[r²SCAN on HSE06 geometries] β-Ga₂O₃, Fe-In pair (FeGa–InGa), charge +1, spin 2, on the Ga site with 6 O at a mean 2.00 Å and the Ga site with 6 O at a mean 2.00 Å, about C1 symmetry, nucleus: Ga with 4 O at 1.82 to 1.89 Å, 3.39 Å from the atom with the most spin (remark: the ground state is unsure): ⁶⁹Ga quadrupole coupling constant = 22.6 MHz, net spin within the atom's Voronoi cell = 0.006 electrons
[HSE06] wurtzite GaN [P63mc], Re on Ga's site, charge +3, spin 1/2, about Cs symmetry, nucleus: Ga with 4 N at 1.91 to 2.09 Å, 3.29 Å from the atom with the most spin: ⁶⁹Ga quadrupole coupling constant = 48.9 MHz, η = 0.03, net spin within the atom's Voronoi cell = 0.002 electrons